## cubic GaCoMnTa (F-43m)
MACE-MPA-0 (machine-learned potential) results
volume: 13 Å³/atom

## (11-20) rhombohedral Sn<sub>6</sub>Cu<sub>5</sub>Au surface (R-3), 7.2 Å thick layer
MACE-MPA-0 (machine-learned potential) results
surface energy: 0.6 J/m2

## MgMnBi2S4Br2 (C2/m), neutral Br-on-S antisite (3-fold site), 30-atom cell
DFT (r2SCAN) results
remark: not the ground state; doubtful
net spin moment of the cell: 14 μB

## (11-20) hexagonal AlCrTaC surface (P-6m2), 6.0 Å thick layer
DFT (r2SCAN) results
magnetic moment: 0.6 μB/atom

## trigonal ZnCdMg<sub>2</sub>S<sub>4</sub> (P3m1), neutral S vacancy (site 4 of 8), relative to the pure elements, supercell of 48 atoms
DFT (r2SCAN) results
remark: doubtful: it includes the strain energy of another functional's geometry
formation energy: 3.5 eV

## trigonal Al<sub>2</sub>B<sub>2</sub>P<sub>3</sub>As (P3m1)
DFT-PBEsol results
formation energy: -0.1 eV/atom

## CsMg4PAs2 (P4/mmm)
DFT-PBEsol results
lattice constant a: 4.412 Å
lattice constant c: 10.54 Å

## (010) orthorhombic BiSc<sub>5</sub> surface (Cmmm), 20.9 Å thick layer
r2SCAN+SOC results
remark: doubtful: it includes the strain energy of another functional's geometry
surface energy: 1.5 J/m2

## Ta2WMo8 (C2/m), (001) surface, 6.8 Å film
r2SCAN+SOC results
work function: 3.7 eV

## (100) tetragonal Ni<sub>3</sub>Pt<sub>4</sub>Fe surface (I4/mmm), 7.6 Å thick layer
DFT-PBEsol results
surface energy: 2.5 J/m2

## KAg2PSe4 (100) surface (I-42m), 6.8 Å film
DFT (r2SCAN) results
electron affinity: 3.3 eV

## monoclinic TiHfMoNbO<sub>8</sub> (P2)
DFT-PBEsol results
formation energy: -2.8 eV/atom